Simulation summary

With PBE, we obtain for a two-dimensional structure of ZrSnSe2Te2 (+1.5% biaxial strain in its plane) a DOS within ~0.2 eV of EF of 0.301 states/eV per atom, a strain energy of 3.876 meV per atom and an average in-plane stress σ2D (+ tensile, − compressive) of 0.865 N/m.
Calculations on orthorhombic CuSnO2 (space group Imma) with PBEsol yield a DOS within ~0.2 eV of EF of 0.460 states/eV per atom, a spin polarization near the Fermi level of 11.64 % and a largest atomic spin magnetic moment of 0.174 μ_B.